Calculations on MgSiO3 (C2/m) (+2.25% uniaxial strain along [010]) with DFT-PBEsol yield a mean electron effective mass of 0.42 m_e. Calculations on β-NaFeO2-type magnesium silicon nitride (+1% uniaxial strain parallel to [100]) with DFT-PBEsol yield a mean electron effective mass of 0.35 m_e. Calculations on In₂AlN₃ (Immm, #71) with DFT (LDA) (remark: doubtful) yield a mean electron effective mass of 0.25 m_e. With DFT-PBEsol, we obtain for CdHgBe₂S₄ (P3m1, #156) a mean electron effective mass of 0.19 m_e.